{"compound": "CaV3(P2O7)2", "space_group": "P21/c", "method": "r2SCAN+U", "mean atoms-in-molecules (AIM) basin volume for Ca [Å^3]": 12.7, "mean atoms-in-molecules (AIM) basin volume for V [Å^3]": 10.3, "mean atoms-in-molecules (AIM) basin volume for P [Å^3]": 2.8, "mean atoms-in-molecules (AIM) basin volume for O [Å^3]": 14.3}
{"compound": "cubic InZnCuLa", "space_group": "#216", "method": "r²SCAN", "mean atoms-in-molecules (AIM) basin volume for La [Å^3]": 21.6, "mean atoms-in-molecules (AIM) basin volume for Cu [Å^3]": 18.8, "mean atoms-in-molecules (AIM) basin volume for Zn [Å^3]": 19.1, "mean atoms-in-molecules (AIM) basin volume for In [Å^3]": 24.1}
{"compound": "orthorhombic Ga5Eu3", "space_group": "#63", "method": "r²SCAN", "mean atoms-in-molecules (AIM) basin volume for Eu [Å^3]": 21.8, "mean atoms-in-molecules (AIM) basin volume for Ga [Å^3]": 24.1}
{"compound": "orthorhombic In6Mn6Y", "space_group": "#44", "method": "r²SCAN", "mean atoms-in-molecules (AIM) basin volume for Y [Å^3]": 17.2, "mean atoms-in-molecules (AIM) basin volume for Mn [Å^3]": 15.7, "mean atoms-in-molecules (AIM) basin volume for In [Å^3]": 23.8}
{"compound": "orthorhombic RhBa4SbO8", "space_group": "#65", "method": "r²SCAN", "mean atoms-in-molecules (AIM) basin volume for Ba [Å^3]": 23.2, "mean atoms-in-molecules (AIM) basin volume for Rh [Å^3]": 11.9, "mean atoms-in-molecules (AIM) basin volume for Sb [Å^3]": 8.6, "mean atoms-in-molecules (AIM) basin volume for O [Å^3]": 13.5}
{"compound": "trigonal Tc2MgBa3O9", "space_group": "#164", "method": "r²SCAN", "mean atoms-in-molecules (AIM) basin volume for Ba [Å^3]": 20.7, "mean atoms-in-molecules (AIM) basin volume for Mg [Å^3]": 4.7, "mean atoms-in-molecules (AIM) basin volume for Tc [Å^3]": 9.6, "mean atoms-in-molecules (AIM) basin volume for O [Å^3]": 12.3}
{"compound": "AuSnSe", "space_group": "Pnma", "method": "r2SCAN+rVV10", "mean atoms-in-molecules (AIM) basin volume for Au [Å^3]": 23.4, "mean atoms-in-molecules (AIM) basin volume for Sn [Å^3]": 22.0, "mean atoms-in-molecules (AIM) basin volume for Se [Å^3]": 27.0}
{"compound": "cubic FeAgK2F6", "space_group": "#225", "method": "r2SCAN+U", "mean atoms-in-molecules (AIM) basin volume for K [Å^3]": 20.5, "mean atoms-in-molecules (AIM) basin volume for Ag [Å^3]": 17.9, "mean atoms-in-molecules (AIM) basin volume for Fe [Å^3]": 7.1, "mean atoms-in-molecules (AIM) basin volume for F [Å^3]": 15.3}
{"compound": "Nb7Ni6", "space_group": "R-3m", "method": "r²SCAN", "mean atoms-in-molecules (AIM) basin volume for Nb [Å^3]": 15.2, "mean atoms-in-molecules (AIM) basin volume for Ni [Å^3]": 13.2}
{"compound": "tetragonal InPdZr6", "space_group": "#139", "method": "r²SCAN", "mean atoms-in-molecules (AIM) basin volume for Zr [Å^3]": 20.8, "mean atoms-in-molecules (AIM) basin volume for Pd [Å^3]": 24.7, "mean atoms-in-molecules (AIM) basin volume for In [Å^3]": 24.9}
{"compound": "tetragonal Ni4La3P4O2", "space_group": "#139", "method": "r²SCAN", "mean atoms-in-molecules (AIM) basin volume for La [Å^3]": 19.7, "mean atoms-in-molecules (AIM) basin volume for Ni [Å^3]": 12.1, "mean atoms-in-molecules (AIM) basin volume for P [Å^3]": 19.7, "mean atoms-in-molecules (AIM) basin volume for O [Å^3]": 13.0}
{"compound": "tetragonal PtFeW2", "space_group": "#123", "method": "r²SCAN", "mean atoms-in-molecules (AIM) basin volume for W [Å^3]": 14.5, "mean atoms-in-molecules (AIM) basin volume for Fe [Å^3]": 10.9, "mean atoms-in-molecules (AIM) basin volume for Pt [Å^3]": 18.4}